Calculated properties

| formula | symmetry | case | method | remark | result |
|---|---|---|---|---|---|
| diamond (carbon) | - | substitutional gold impurity (Au_C), charge 0, spin 3/2, about Td symmetry, nucleus: C with 3 C at 1.49 Å and 1 Au at 1.91 Å, 1.91 Å from the atom with the most spin, mean of 4 alike | r2SCAN on HSE06 geometries | in a test radical the isotropic part was over 25% off the all-electron value | A_iso(¹³C) 24.1 MHz; ¹³C anisotropic hyperfine parameter b (A∥ = a + 2b) 15.5 MHz |
| 4H-SiC | P63mc | S on C's site next to interstitial F, 4H polytype, charge 0, spin 1/2, on the hexagonal site of C, about Cs symmetry, nucleus: C with 4 Si at 1.88 to 1.89 Å, 3.55 Å from the atom with the most spin, mean of 2 alike | DD-PBE0 on HSE06 geometries | probably depends on the cell's size; a mean over unlike nuclei or directions | A_iso(¹³C) 28.3 MHz; ¹³C anisotropic hyperfine parameter b (A∥ = a + 2b) 0.14 MHz; net unpaired spin inside the atomic Voronoi polyhedron 0.005 electrons |